Within hybrid DFT (HSE06), Cd4MgS3TeSe (No. 8) is found to have an energy of mixing from Cd4MgS3Te2 and Cd4MgS3Se2 in the Cm structure of 6.372 meV/atom.